Simulation summary

Neutral V_H in KH2N (P21/m, No. 11) (periodic cell with 32 atoms) was studied in DFT-r2SCAN, where its net spin moment of the cell equals 1 μB. Within PET-OMAD-S (machine-learned potential), the Ag2CuIn(100) surface (I-4m2, No. 119) (8.1 Å slab) is found to have a surface energy of 1.09 J/m2. the tetragonal hafnia(100) surface (3.5 Å slab) was studied in SevenNet-0 (machine-learned potential), where its surface energy equals 0.89 J/m2. Si2CGe (P3m1) was studied in LAK (remark: doubtful), where its density of states within about 0.4 eV of the Fermi level equals 0.104 states/eV per atom. Within DFT (LDA), a sheet of α-SnO (P4/nmm) (1 layer) is found to have a cleavage energy of 0.50 J/m2. Mg_In (site 2 of 2) in In2GaN3 (P3m1, No. 156) (doped with 25% magnesium) was studied in r²SCAN+rVV10 (remark: doubtful: the moment doesn't fit the electron count, so bands are partly filled on this k-mesh), where its computed gap between filled and empty levels equals 0.000 eV. Within DFT-PBEsol, neutral Al_Se in chalcopyrite copper aluminium diselenide (periodic cell with 32 atoms) is found to have a computed gap between filled and empty levels of 0.000 eV. Within PBE+D3(BJ), Bi_Se (next to 3 Sn) in NbSn2S4Se2 (P3m1, No. 156) (1/8 substitution) is found to have a lattice constant a of 3.594 Å, a lattice constant c of 17.83 Å, a mean distance from the doped site to its 3 nearest neighbours of 3.046 Å and a change in volume per atom of 0.707 %. Within DFT-PBEsol, Ag2Sb2Te3Se (I4/mmm, No. 139) is found to have a computed band gap of 0.00 eV. LiNaS (F-43m, No. 216) was studied in PBE0@PBE, where its computed band gap equals 4.76 eV. Within vdW-DF-C09, the SnGeSeTe(11-20) surface (R3m, No. 160) (10.6 Å slab) (remark: doubtful: it includes the strain energy of another functional's geometry) is found to have a surface energy of 0.56 J/m2. Within GLLB-SC, a neutral Si-on-Ge antisite (site 2 of 2) in Ge2SiN4 (P21/m) (28-atom cell) is found to have a computed widest gap near the Fermi level of 4.774 eV and a computed gap between filled and empty levels of 4.774 eV. Within HSE06@PBE, an ultrathin sheet of antimony(III) telluride (Sb2Te3) (Pnma, No. 62) (1L nanosheet) is found to have an electron affinity of 3.82 eV. An ultrathin sheet of MgSbSe3 (R-3, No. 148) (3 ML) was studied in DFT-HSE06, where its computed smallest direct gap equals 1.855 eV. Within MACE-MPA-0 (machine-learned potential), As_S (next to 3 Ge and 3 Sc) in Sc2Ge2S5 (P-3m1, No. 164) (1/20 substitution) (remark: doubtful: it includes the strain energy of another functional's geometry) is found to have a substitution energy of 1.13 eV. Within PET-OMat-S (machine-learned potential), Sn_Ge (site 1 of 2) in Si3C2Ge (Pm, No. 6) (1/4 substitution) is found to have a substitution energy of 1.71 eV. The (100) surface of TiGeSi (Fdd2) (3.7 Å film) was studied in PW91, where its work function equals 4.00 eV. Within PBE+D3, Ga3AlP3Sb (Pmm2, No. 25) is found to have a volume of 22.8 Å³/atom. HZO (HfZrO4) (Pmmm, No. 47) was studied in DFT (LDA) (remark: doubtful: it includes the strain energy of another functional's geometry), where its energy of formation equals -3.81 eV/atom. A sheet of AsSbI6 (R3) (2 layers) was studied in SevenNet-0+D3(BJ) (machine-learned potential), where its cleavage energy equals 0.21 J/m2. Within DFT-PBEsol, the GeSiO4(100) surface (P-421m, No. 113) (4.3 Å slab) is found to have a surface energy of 1.13 J/m2. Within DFT-PBE, Co3Ir (Pm-3m, No. 221) is found to have a density of 12.87 g/cm³, a mean distance to the nearest neighbour of 2.563 Å, a lattice constant a of 3.625 Å, a mean distance from Ir to its 12 nearest neighbours of 2.563 Å and a mean distance from Co to its 12 nearest neighbours of 2.563 Å. Ti2CoNiSi2 (Pmn21, No. 31) was studied in MACE-MPA-0 (machine-learned potential), where its shear modulus (Hill average) equals 83.20 GPa and its Young's modulus (Hill average) equals 215.5 GPa. GdY5 (Amm2, No. 38) was studied in SevenNet-l3i5 (machine-learned potential), where its volume equals 32.9 Å³/atom. Ge_B (site 3 of 3) in AlBP2 (P3m1, No. 156) (1/9 substitution) was studied in SCAN (remark: doubtful), where its net spin moment of the cell equals 0.125 μB and its largest spin moment on one atom equals 0.014 μB. Within DFT-r2SCAN, the KNaTe(001) surface (Pnma, No. 62) (4.6 Å slab) is found to have a mean distance to the nearest neighbour of 3.128 Å, a distance between the film's outermost nuclei of 3.387 Å and a shortest distance between two atoms of 3.010 Å. Within DFT-PBE, neutral V_O (site 1 of 2) in iridium dioxide (IrO2) (Cmmm, No. 65) (+1% biaxial strain in the (110) plane, 24-atom supercell) is found to have a density of states within about 0.4 eV of the Fermi level of 0.502 states/eV per atom. the TaWO4(100) surface (Cmmm, No. 65) (7.0 Å slab) was studied in DFT-PBEsol, where its surface energy equals 1.51 J/m2. the Th2S3-type titanium sesquioxide(100) surface (3.9 Å slab) was studied in DFT-PBEsol, where its mean distance to the nearest neighbour equals 1.945 Å, its distance between the film's outermost nuclei equals 3.702 Å and its shortest distance between two atoms equals 1.860 Å. Ba_K in potassium chloride (KCl) (Pm-3m, No. 221) (1/16 substitution) was studied in DFT (LDA), where its lattice constant a equals 3.640 Å, its mean distance from the doped site to its 8 nearest neighbours equals 3.150 Å and its change in volume per atom equals 1.187 %. the InGaAsBi(11-20) surface (R3m, No. 160) (6.7 Å slab) was studied in DFT-PBE, where its surface energy equals 0.38 J/m2. GaBSb2 (R3m, No. 160) was studied in DFT-PBEsol, where its lattice constant a equals 3.994 Å and its lattice constant c equals 19.97 Å.